* Li₂CeP₂ (P3̄m1, #164), face: (0 0 1): DFT (r2SCAN) mean surface energy of the equilibrium shape 0.54 J/m², share of the equilibrium shape on its main form of face 61 %, flatness of the equilibrium shape 1.78, elongation of the equilibrium shape 1, sphericity of the equilibrium shape 0.80, formation energy of a 5 nm particle -1.047 eV per atom
* 6R-CaSi₂ (R3̄m, #166): DFT (r2SCAN) mean surface energy of the equilibrium shape 0.89 J/m², share of the equilibrium shape on its main form of face 51 %, flatness of the equilibrium shape 1, elongation of the equilibrium shape 1.1, sphericity of the equilibrium shape 0.93, formation energy of a 5 nm particle -0.274 eV per atom
* cubic BaSnO3 (Pm-3m): DFT (r2SCAN) mean surface energy of the equilibrium shape 1.33 J/m², share of the equilibrium shape on its main form of face 41 %, flatness of the equilibrium shape 1, elongation of the equilibrium shape 1, sphericity of the equilibrium shape 0.96, formation energy of a 5 nm particle -2.316 eV per atom
* Ra₂BaZrO₅ (P4/mmm, #123): DFT (r2SCAN) mean surface energy of the equilibrium shape 0.64 J/m², share of the equilibrium shape on its main form of face 48 %, flatness of the equilibrium shape 1.66, elongation of the equilibrium shape 1, sphericity of the equilibrium shape 0.83, formation energy of a 5 nm particle -3.030 eV per atom
* HP3-SiS₂: DFT (r2SCAN) mean surface energy of the equilibrium shape 0.68 J/m², share of the equilibrium shape on its main form of face 58 %, flatness of the equilibrium shape 1, elongation of the equilibrium shape 1.05, sphericity of the equilibrium shape 0.93, formation energy of a 5 nm particle -0.616 eV per atom
* LiSiS (P3̄m1, #164): DFT (r2SCAN) mean surface energy of the equilibrium shape 0.36 J/m², share of the equilibrium shape on its main form of face 69 %, flatness of the equilibrium shape 3.94, elongation of the equilibrium shape 1, sphericity of the equilibrium shape 0.67, formation energy of a 5 nm particle -0.831 eV per atom
* Zr₂FeCo (Fm3̄m, #225): DFT (r2SCAN) mean surface energy of the equilibrium shape 2.13 J/m², flatness of the equilibrium shape 1, elongation of the equilibrium shape 1, sphericity of the equilibrium shape 0.96, formation energy of a 5 nm particle 0.086 eV per atom
* BaZn₂F₆ (C2/m, #12): DFT (r2SCAN) mean surface energy of the equilibrium shape 0.39 J/m², share of the equilibrium shape on its main form of face 47 %, flatness of the equilibrium shape 1.08, elongation of the equilibrium shape 1.66, formation energy of a 5 nm particle -3.040 eV per atom
* Ti₅Sn₃H₈ (P4/mmm, #123): DFT (r2SCAN) mean surface energy of the equilibrium shape 0.67 J/m², share of the equilibrium shape on its main form of face 54 %, flatness of the equilibrium shape 3.18, elongation of the equilibrium shape 1, sphericity of the equilibrium shape 0.73, formation energy of a 5 nm particle -0.348 eV per atom
* RaSrO₂ (R3̄m, #166): DFT (r2SCAN) mean surface energy of the equilibrium shape 0.40 J/m², share of the equilibrium shape on its main form of face 100 %, flatness of the equilibrium shape 1, elongation of the equilibrium shape 1.01, sphericity of the equilibrium shape 0.81, formation energy of a 5 nm particle -2.626 eV per atom
* LiCuO2 (C2/m): DFT (r2SCAN) mean surface energy of the equilibrium shape 0.54 J/m², share of the equilibrium shape on its main form of face 58 %, flatness of the equilibrium shape 2.51, elongation of the equilibrium shape 2.03, sphericity of the equilibrium shape 0.66, formation energy of a 5 nm particle -1.198 eV per atom
* Nd₂P₂SeS (P1̄, #2): DFT (r2SCAN) mean surface energy of the equilibrium shape 0.62 J/m², share of the equilibrium shape on its main form of face 43 %, flatness of the equilibrium shape 1.68, elongation of the equilibrium shape 1.04, sphericity of the equilibrium shape 0.82, formation energy of a 5 nm particle -1.605 eV per atom
* rhombohedral SrUO₄: DFT (r2SCAN) mean surface energy of the equilibrium shape 0.70 J/m², share of the equilibrium shape on its main form of face 93 %, flatness of the equilibrium shape 1, elongation of the equilibrium shape 1.8, sphericity of the equilibrium shape 0.79, formation energy of a 5 nm particle -3.360 eV per atom
* CsBiCo₂O₆ (R3̄, #148): DFT (r2SCAN) mean surface energy of the equilibrium shape 0.57 J/m², share of the equilibrium shape on its main form of face 46 %, flatness of the equilibrium shape 2.32, elongation of the equilibrium shape 1, sphericity of the equilibrium shape 0.80, formation energy of a 5 nm particle -1.231 eV per atom
* PbZrMo₂S₆ (P6₃/mcm, #193): DFT (r2SCAN) mean surface energy of the equilibrium shape 0.49 J/m², share of the equilibrium shape on its main form of face 57 %, flatness of the equilibrium shape 3.68, elongation of the equilibrium shape 1, sphericity of the equilibrium shape 0.71, formation energy of a 5 nm particle -0.993 eV per atom
* V₂B₃ (Cmcm, #63): DFT (r2SCAN) mean surface energy of the equilibrium shape 2.93 J/m², flatness of the equilibrium shape 1.08, elongation of the equilibrium shape 1.1, sphericity of the equilibrium shape 0.89, formation energy of a 5 nm particle -0.646 eV per atom